Q: What does DD-r2SCAN give for the (Al_Si + N_O) complex in α-quartz SiO2 (global-minimum configuration found for each charge state) (remark: depends on the cell's size; its two charges lie on unlike sites or axes; not checked against measurements)?
A: The pressure coefficient of the transition level's height above the valence band (+1/0) is 129 meV/GPa and the pressure coefficient of the transition level's depth below the conduction band (+1/0) is 0 meV/GPa.